GW (G0W0@HSE06) run on RuSr2H6 in Fm-3m, cubic finished: theoretical band gap = 4.19 eV
r2SCAN meta-GGA run on Sn2Au2La in I4/mmm, tetragonal, using the LaAu2Ge2 cell parameters finished: theoretical band gap = 0.00 eV